Computed values

[HSE06 on r²SCAN geometries] amorphous In-Ga-Zn oxide (In:Ga:Zn = 1:2:1), O atom (bonded to 1 In and 3 Zn; 3.64 Å from the defect) at interstitial H (charge -1; as H on metal; nearest metals Zn at 1.7 Å, Ga at 1.9 Å, Zn at 2.4 Å, Ga at 2.5 Å and In at 3.4 Å) (remark: such values missed their lab check; a learned potential made the glass; usually not the lowest form at this charge): C_Q (e²qQ/h) of ¹⁷O = -2.52 MHz